Computed values

Within mBEEF, TiZr3Hf3N7 (#107) (remark: doubtful: it includes the strain energy of another functional's geometry) is found to have a ΔEf of -1.81 eV/atom.

ScTiNi5Pd (P4/mmm) was studied in r²SCAN, where its unit-cell edge length a equals 3.699 Å, its c equals 7.307 Å, its density ρ equals 8.185 g/cm3, its avg. NN distance rNN equals 2.596 Å, its mean interatomic distance between palladium and its 12 nearest neighbouring atoms equals 2.600 Å and its mean interatomic distance between nickel and its 12 nearest neighbouring atoms equals 2.606 Å.

Within PET-MAD-S 1.6 (machine-learned potential), ZnAuSc (#189) is found to have a K0 of 100 GPa.

Within optB88-vdW, the (11-20) surface plane of HgAsP (#160) (5.2 Å film) is found to have a valence band maximum below the vacuum level of 4.87 eV.

Within GGA-PBEsol, ordered ZnGeSb0.5P1.5 (#5) is found to have an atomic volume of 21.5 Å3/atom.

Within HSE06, the (010) surface plane of RhTa5 (#65) (6.8 Å film) is found to have a calculated Eg of 0.00 eV.

Within vdW-DF-C09, the (100) surface plane of TaAsTe (#71) (5.4 Å film) is found to have an electron work function of 4.60 eV.

Within SevenNet-0 (machine-learned potential), V_Al (q = 0) (next to 1 As and 3 P) in ordered In0.5Al0.5P0.5As0.5 (#8) (36-atom cell, from the pure elements) is found to have an E_form of 2.98 eV.

Within r²SCAN, a neutral Si interstitial in Ca2Pt3PdSi4 (C222) (30-atom cell) is found to have a maximum atomic displacement in the host lattice of 2.019 Å.

The (100) surface plane of Mn2La2O3Se2 (#139) (4.0 Å film) was studied in GGA-PBEsol (remark: not the ground state), where its electron affinity χ equals 3.81 eV.

Ni substituting for Cu in Zr2CuTe4 (I41/amd) (1 in 4) was studied in r²SCAN, where its electronic density of states near the Fermi level (within about 0.4 eV) equals 0.484 states/eV per atom.

Within r2SCAN+rVV10, the (110) surface plane of InFrO2 (#122) (6.7 Å film) is found to have a surface formation energy of 0.90 J/m².

Within SG4, the (100) surface plane of InMg2Ba6 (#69) (12.1 Å film) (remark: doubtful: it includes the strain energy of another functional's geometry) is found to have a surface formation energy of 0.42 J/m².

Within r²SCAN, the (100) surface plane of orthorhombic magnesium tin nitride (5.9 Å film) is found to have a surface formation energy of 1.67 J/m².

Sn_Al in Al2Ta3C (#213) (1 in 8) was studied in GGA-PBEsol, where its calculated gap between the highest occupied and lowest unoccupied levels equals 0.000 eV.

Within r²SCAN, a two-dimensional crystal of GeBi2S2Te2 (#160) (1 layer) (remark: doubtful) is found to have a valence band maximum below the vacuum level of 4.88 eV.